Calculated properties

| formula | space group | case | method | electronic density of states near the Fermi level (within about 0.2 eV) [states/eV per atom] |
|---|---|---|---|---|
| (101)-oriented tetragonal ZrCr2Al4 surface | I4/mmm | 11.8 Å thick film | HSE06 | 0.315 |
| (100)-oriented tetragonal LaYBC2 surface | I4mm | 11.2 Å thick film | r2SCAN+SOC | 0.441 |
| YPt4Ge | - | (001) film, about 14 Å thick (on the ordered crystal's own axes), with Sc for the outermost Y | HSE06 | 0.305 |
| (100)-oriented monoclinic W2Mo8Cr surface | C2/m | 7.6 Å thick film | MS1 | 0.914 |